DFT results

Si<sub>2</sub>CN<sub>4</sub> (Aea2), Ag replacing Si
functional: r2SCAN with HSE06 band edges
zero-phonon energy for electron capture at a centre of charge -1: 3.32 eV
relaxation energy for electron capture in charge state -1: 0.49 eV
⟨ħω⟩ (e⁻ capture, initial q = -1): 105 meV
classical activation energy for non-radiative electron capture by a centre of charge -1: 4.14 eV
FWHM at 300 K of the luminescence from electron capture by a centre of charge -1: 0.54 eV